DFT results

| Crystal | Space group | System | Functional | Average volume per atom [Å^3/atom] |
|---|---|---|---|---|
| spinel nickel germanate | - | uniaxially strained by +3% along [110] | MACE-MPA-0 (machine-learned potential) | 10.5 |
| V$_{2}$Zr$_{2}$B$_{3}$ | C2/m, monoclinic | +2% biaxial strain parallel to (010) | MACE-MPA-0 (machine-learned potential) | 14.2 |
| ordered Mg$_{0.8}$Zn$_{0.2}$Se | R$\bar{3}$m, rhombohedral | - | DFT-r2SCAN | 20.1 |
| SnZnCu$_{2}$S$_{3}$Se | Cc, monoclinic | +1% biaxial strain parallel to (001) | SG4 | 20.4 |
| Mo$_{2}$W$_{3}$Ta$_{2}$ | R$\bar{3}$m, rhombohedral | +1% biaxial strain parallel to (0001) | HSE12s | 16.3 |
| TlY$_{3}$ | Pm$\bar{3}$m, cubic | - | DFT (LDA) | 26.2 |
| AlZn$_{4}$Sc$_{5}$ | P4/mmm, tetragonal | - | OFR2 | 18.3 |
| Cu$_{3}$Ti | Pm$\bar{3}$m, cubic | - | optB88-vdW | 13.3 |